2L ZnI₂ (CdI₂-type) in antiparallel AbC AcB stacking, stacking order: bottom → top, anions: uppercase by rev-vdW-DF2 with spin-orbit coupling (remark: not checked against measurements) -> valence band maximum relative to the vacuum above (at Γ) -5.862 eV, share of the valence band maximum on layer 1 from the bottom 59 %, share of the valence band maximum on layer 2 from the bottom 41 %, conduction band minimum relative to the vacuum above (at M) -4.345 eV, share of the conduction band minimum on layer 1 from the bottom 38 %, share of the conduction band minimum on layer 2 from the bottom 62 %
Ga₂SeTe bilayer of GaSe-type layers in AbbA CbbC stacking, the lower layer Te-Ga-Ga-Se and the upper Se-Ga-Ga-Te from the bottom, stacking order: bottom → top, anions: uppercase by optB86b-vdW (remark: not checked against measurements) -> valence band maximum relative to the vacuum above -5.092 eV, conduction band minimum relative to the vacuum above -4.165 eV
PtSe₂-supported ZrSSe layer (Se-Zr-S upward) in AbC BaC registry, stacking order: bottom → top, anions: uppercase, in-plane lattices: strained to match by HSE06 on r2SCAN+rVV10 geometries (remark: not checked against measurements) -> valence band maximum relative to the vacuum above (at 0.21 of the way from Γ to K) -6.068 eV, share of the valence band maximum on layer 1 from the bottom 80 %, share of the valence band maximum on layer 2 from the bottom 20 %, conduction band minimum relative to the vacuum above (at M) -5.012 eV, share of the conduction band minimum on layer 1 from the bottom 1 %, share of the conduction band minimum on layer 2 from the bottom 99 %
bilayer of WSiGeN4 (N-Ge-N-W-N-Si-N from the bottom) on WSi2N4 in AbBcBbA CbBaBbC stacking, stacking order: bottom → top, anions: uppercase, in-plane lattices: strained to match by DFT-LDA (remark: not checked against measurements) -> valence band maximum relative to the vacuum above -4.733 eV, conduction band minimum relative to the vacuum above -3.409 eV
a bilayer of WSSe (Se-W-S from the bottom) on WSSe (S-W-Se from the bottom) in AbA BcB stacking, under a vertical pressure of 2 GPa, sites lettered from the bottom, anions in capitals by r2SCAN+rVV10 (remark: not checked against measurements) -> valence band maximum relative to the vacuum above (at Γ) -5.777 eV, share of the valence band maximum on layer 1 from the bottom 44 %, share of the valence band maximum on layer 2 from the bottom 56 %, conduction band minimum relative to the vacuum above (at 0.55 of the way from Γ to K) -4.269 eV, share of the conduction band minimum on layer 1 from the bottom 59 %, share of the conduction band minimum on layer 2 from the bottom 41 %
bilayer of GaSe-type GaInS2 (S-In-Ga-S from the bottom) on SnSe2 in AbC AbbA stacking, stacking order: bottom → top, anions: uppercase, in-plane lattices: strained to match by optB86b-vdW (remark: not checked against measurements) -> valence band maximum relative to the vacuum above -5.698 eV, conduction band minimum relative to the vacuum above -5.047 eV
a parallel bilayer of CdBr2 in AbC BcA stacking, sites lettered from the bottom, anions in capitals by optB86b-vdW (remark: not checked against measurements) -> valence band maximum relative to the vacuum above -7.267 eV, conduction band minimum relative to the vacuum above -4.303 eV
bilayer of H-WSTe (S-W-Te from the bottom) in AbA BaB stacking, stacking order: bottom → top, anions: uppercase by r2SCAN+rVV10 (remark: not checked against measurements; rough, as the gap is nearly or fully closed) -> valence band maximum relative to the vacuum above (at Γ) -3.159 eV, share of the valence band maximum on layer 1 from the bottom 98 %, share of the valence band maximum on layer 2 from the bottom 2 %, conduction band minimum relative to the vacuum above (at K) -3.116 eV, share of the conduction band minimum on layer 1 from the bottom 0.00 %, share of the conduction band minimum on layer 2 from the bottom 100 %